DFT results

| Formula | Symmetry | Case | Theory | Remark | Result | lab value |
|---|---|---|---|---|---|---|
| BaSrZn2Sn2 | P-3m1 | - | r2SCAN+SOC | - | mean atomic volume 29.9 A^3/atom | - |
| MnCu8 | I4/mmm | on the lattice of MnPt8 | HSEsol | - | electronic density of states near the Fermi level (within about 0.2 eV) 0.293 states/eV per atom; spin polarization near the Fermi level -5.40 %; largest local spin magnetic moment μ_spin 4.592 μB | - |
| Sc₂SiTe | R3̄m | - | hybrid DFT (HSE06) | - | elastic modulus C33 122.8 GPa; elastic modulus C44 55.20 GPa; polycrystalline Poisson's ratio ν (Hill average) 0.241; longitudinal wave velocity of the polycrystalline aggregate 5.473 km/s; transverse elastic wave velocity in the polycrystal 3.196 km/s; Debye temperature ΘD from the average sound velocity 371.1 K | - |
| WNi₂Al | P4/mmm | - | r2SCAN+rVV10 | - | mean atomic volume 12.3 A^3/atom | - |
| Ti4CoCuAl4 | Amm2 | - | EAM (force field) | doubtful: it relaxed to a cell whose proportions differ from the given one's by over 8% | bulk elastic modulus 77 GPa | - |
| HfTa₅N₆ | P6̄m2 | - | hybrid DFT (HSE06) | - | calculated bandgap energy 0.00 eV | - |
| FrK3Br4 | Cmmm | on the lattice of FrK3Cl4 | HISS+SOC | - | calculated bandgap energy 5.79 eV | - |
| MgHgSe₂ | P4̄m2 | ε_biax = +3.6% in the (001) plane, all other strains zero | RS-DDH | - | calculated bandgap energy 1.12 eV | - |
| InGa₂Al₂Sb₅ | I4̄m2 | - | DFT (r2SCAN) | - | transverse elastic wave velocity in the polycrystal 2.466 km/s; Debye temperature ΘD from the average sound velocity 261.6 K | - |
| LaAuAl | C2/m | - | DFT-PBEsol | - | wavenumber of the lowest-lying optical phonon at the Brillouin zone centre (negative if imaginary) 48.45 cm⁻¹; electron-phonon coupling constant λ 0.362; electron MFP at 300 K 5.516 nm | - |
| FrLaO₂ | P6₃/mmc | - | r2SCAN+D3(BJ)-ATM | doubtful | hole effective mass (harmonic mean over directions) 1.215 mₑ | - |
| SiCN₂ | Pmn2₁ | +3% isotropic strain within the (001) plane | DFT (r2SCAN) | without LO-TO splitting | highest phonon wavenumber at q = 0 (without LO–TO splitting) 1152 cm⁻¹ | - |
| KLu₂NbO₆ | C2/m | - | PBE0+SOC | - | mean atomic volume 13.5 A^3/atom | - |
| rubidium chloride | R3m | - | DFT (r2SCAN) | - | VRH shear modulus G 7.66 GPa; Young's modulus E in the Hill approximation 19.93 GPa; E − E_rocksalt 24.20 meV atom⁻¹; polycrystalline Poisson's ratio ν (Hill average) 0.300; longitudinal wave velocity of the polycrystalline aggregate 3.105 km/s | RbCl (Fm-3m): Young's modulus = 19 GPa (polycrystal, 298 K), longitudinal speed of sound = 3.08 km/s (298 K); RbCl (rock salt, Fm-3m): shear modulus = 7.75 GPa (298 K, Hill average of single-crystal elastic constants, ultrasonic pulse), Poisson's ratio = 0.295 (298 K, Hill average of single-crystal elastic constants, ultrasonic pulse) |
| VPtSi | P6₃/mmc | - | DFT-PBEsol | - | E_f -0.61 eV/atom | - |
| LaPbO₂Cl | I4mm | - | SevenNet-l3i5 (machine-learned potential) | - | elastic modulus C44 3.46 GPa; polycrystalline Poisson's ratio ν (Hill average) 0.300; longitudinal wave velocity of the polycrystalline aggregate 2.627 km/s; transverse elastic wave velocity in the polycrystal 1.405 km/s; Debye temperature ΘD from the average sound velocity 165.8 K | - |